r²SCAN predicts that InYOS$_2$ (P4/nmm) has a mean electron effective mass of 0.96 electron masses.
PET-OMat-S (machine-learned potential) gives AlB3N4 (R3m) a formation energy of -1.02 eV per atom.
revM11 predicts that ScY$_3$O$_6$ (R3) (-1.6% uniaxial strain along [0001]) has a calculated smallest direct gap of 11.48 eV.
PBEsol+DMFT gives PdCo$_3$Mn (Imm2) a largest lasting moment of a d shell in the paramagnet of 1.822 μB, a largest instantaneous moment of a d shell of 2.676 μB and a mass enhancement of the quasiparticles of 2.448.
SG4 predicts that Pd5AuSn3 (P63/mcm) (at 2.5 GPa) has a density of states within about 0.4 eV of the Fermi level of 0.341 states/eV per atom.
PBEsol gives In$_2$BAs$_3$ (I4/mmm) a formation energy of 0.39 eV per atom.
HSE06 gives Fe$_3$Mn$_{13}$ (Amm2) (+2.4% biaxial strain in the (100) plane, other dimensions held) a net magnetic moment of 3.45 μB per atom.
vdW-DF3-opt2 gives Zn$_5$CdSe$_4$Te$_2$ (P31m) (-0.8% biaxial strain in the (0001) plane) a calculated band gap of 0.71 eV.
vdW-DF-C09 predicts that tetragonal silver gallium sulfide (+3.6% biaxial strain in the (100) plane) has a mean electron effective mass of 0.13 electron masses.
HSEsol predicts that Ag3Zn6Ga2BO12 (I222) (+2.25% biaxial strain in the (010) plane) has a calculated band gap of 1.57 eV.
PBEsol gives Zr6AlSnC2 (Fm-3m) (remark: without LO-TO splitting) a highest zone-center phonon frequency of 589 cm⁻¹.
r²SCAN gives RhSbS (Pmn2$_1$) (+0.75% uniaxial strain along [100]) an energy relative to the unstrained cell of 0.427 meV/atom and a uniaxial stress, positive in tension of 1.024 GPa.
PET-OMat-S (machine-learned potential) gives GaNi$_2$Ca (P6$_3$/mmc) a bulk modulus of 63 GPa.
TPSS predicts that Pt$_2$Mo (P6/mmm) has a density of states within about 0.2 eV of the Fermi level of 0.728 states/eV per atom and a mean Fermi velocity of 5.245 10⁵ m/s.
SG4 predicts that NbCrMo2C2N2 (P-3m1) has a density of states within about 0.4 eV of the Fermi level of 0.409 states/eV per atom.
HSE06 gives SnAlPd$_6$ (Amm2) (remark: doubtful: it includes the strain energy of another functional's geometry) a formation energy of -0.71 eV per atom.